With GFN1-xTB (tight binding), we obtain for ordered Ge0.25Si0.75 (Pmn2_1) (remark: doubtful) an electron effective mass m* of 0.32 m_e.
With DFT (PBE), we obtain for ZrGeSiO6 (P2) an electron effective mass m* of 0.84 m_e.
With DFT (PBEsol), we obtain for CoAgCu3 (I4mm) a net magnetic moment μ of 0.32 μB/atom.
With r2SCAN meta-GGA, we obtain for Ti3Sn (Pm-3m) a DOS within ~0.2 eV of EF of 1.190 states/eV per atom and a Fermi velocity averaged over the Fermi surface of 2.085 10⁵ m/s.
Calculations on Lu2GaScO6 (P-6m2) (+1.5% uniaxial strain along [1-100]) with vdW-DF2 yield a harmonic mean of the directional hole effective masses of 1.380 m_e.
Calculations on FePtPdNi (Pmmm) (uniaxially strained by +1% along [010]) with DFT (PBE) yield a volume of 13.7 Å³ per atom.
With DFT-LDA, we obtain for ErGa2 (P6/mmm) (biaxially strained by -0.5% in the (10-10) plane) a net magnetic moment μ of 0.80 μB/atom.
With rev-vdW-DF2, we obtain for ordered InCl0.5I0.5 (Amm2) (uniaxially strained by +0.75% along [010]) a volume of 33.8 Å³ per atom.
With MACE-MPA-0 (machine-learned potential), we obtain for Ge2Si3 (Cm) (at 1 GPa) a volume of 21.2 Å³ per atom.
Calculations on ScAlGaN3 (Cm) with DFT-LDA (remark: doubtful) yield a harmonic mean of the directional hole effective masses of 2.339 m_e.
With PET-OMAD-S (machine-learned potential), we obtain for ZnPbSSe (R3m) an incompressibility of 66 GPa.
With DFT (PBEsol), we obtain for Fe2CoMnB4 (Pm) a net magnetic moment μ of 0.52 μB/atom.
With DFT (PBE), we obtain for ZrTa3Nb4N8 (P3m1) (P = 9 GPa) a computed band gap of 0.00 eV.
With DFT (PBEsol), we obtain for InGaN2 (R3m) (+1% uniaxial strain along [0001]) a ⟨ε⊥⟩ of -0.235 %.
Calculations on Pb2CuTlO5 (P4/mmm) with DFT (PBE) yield a formation energy of -0.67 eV/atom.
Calculations on InAlO3 (C2/m) with MACE-MPA-0 (machine-learned potential) yield a frequency of the lowest Γ-point optical mode (negative values denote imaginary frequencies) of -30.35 cm⁻¹.
With DFT (PBE), we obtain for LiCuAl2 (P-3m1) a volume of 19.4 Å³ per atom.
With r2SCAN meta-GGA, we obtain for ordered NiGe0.5Si0.5 (Pmn2_1) (uniaxially strained by +1% along [100]) a computed band gap of 0.00 eV.
With DFT-LDA, we obtain for PbCd2SeTe2 (Imm2) (P = 4 GPa) a volume of 32.2 Å³ per atom.
Calculations on ordered LaGa0.5Al0.5O3 (C2/m) with SevenNet-0 (machine-learned potential) yield an incompressibility of 165 GPa.
With r2SCAN+D3(BJ)-ATM, we obtain for In3B5N8 (P3m1) a DOS within ~0.4 eV of EF of 0.238 states/eV per atom.
With DFT (PBE), we obtain for MgY2GeS6 (P-6m2) (P = 4 GPa) a change in cell volume of -5.798 %.
With DFT (PBE), we obtain for NiAl3 (R-3m) a unit cell dimension a of 2.863 angstrom, a cell parameter along the c axis of 24.64 angstrom, a theoretical density of 3.978 g cm⁻³, an average nearest-neighbour interatomic distance of 2.553 angstrom, a minimum distance from Al to its nearest neighbors of 2.467 angstrom and a first-shell Al bond distance (max.) of 2.863 angstrom. When NiAl3 (Pnma) is measured, the density is 3.957 g/cm³ (X-ray).
With DFT (PBEsol), we obtain for HfTaGe2 (P4/mmm) a DOS within ~0.2 eV of EF of 0.494 states/eV per atom, a Fermi velocity averaged over the Fermi surface of 5.083 10⁵ m/s, an isotropic shear modulus μ (Hill approximation) of 62.44 GPa, a modulus of elasticity (Hill average) of 163.9 GPa, a C11 of 226.3 GPa and a C12 of 169.0 GPa.
Calculations on TaHfW2N4 (Pmm2) (Pmm2 ordering, 22% unlike pairs) with r2SCAN meta-GGA yield a unit cell dimension a of 2.925 angstrom, a unit-cell edge length b of 5.779 angstrom, a cell parameter along the c axis of 5.068 angstrom, a theoretical density of 15.18 g cm⁻³ and an average nearest-neighbour interatomic distance of 2.197 angstrom.
With PET-OMAD-S (machine-learned potential), we obtain for GeSi2 (I-4m2) (uniaxially strained by -2% along [001]) a frequency of the lowest Γ-point optical mode (negative values denote imaginary frequencies) of 93.70 cm⁻¹.
Calculations on ordered Ba0.5Sr0.5TiO3 (Fm-3m) with CHGNet 0.3.0 (machine-learned potential) yield a volume of 12.7 Å³ per atom.
With PET-MAD-S 1.6 (machine-learned potential), we obtain for La2BiF2Cl (P4mm) a volume of 22.7 Å³ per atom.
With rigid-ion Morse (force field), we obtain for Sr2TiSnO6 (P4/mmm) (at 16 GPa) a volume of 11.8 Å³ per atom.
With SevenNet-l3i5 (machine-learned potential), we obtain for LaRe2SiC (Cmcm) an isotropic shear modulus μ (Hill approximation) of 48.89 GPa, a modulus of elasticity (Hill average) of 135.7 GPa, a Voigt-Reuss-Hill Poisson ratio ν_VRH of 0.387, a longitudinal wave velocity of the polycrystalline aggregate of 4.908 km/s, a transverse wave speed cT in a polycrystalline solid of 2.104 km/s and a ΘD (elastic) of 277.6 K.
Calculations on HfCl3 (P6_3/mcm) with PET-OMAD-S (machine-learned potential) (remark: doubtful: it includes the strain energy of another functional's geometry) yield a formation energy of -1.75 eV/atom. In the lab, HfCl3 (phase not stated) shows a formation enthalpy of -195 kcal/mol (298 K).
With DFT (PBE), we obtain for FeB-type TiSi (Pnma) (-3.6% uniaxial strain along [010]) a DOS within ~0.2 eV of EF of 0.357 states/eV per atom, a strain energy per atom of 13.17 meV atom⁻¹ and a uniaxial stress (+ tensile, − compressive) of -7.471 GPa.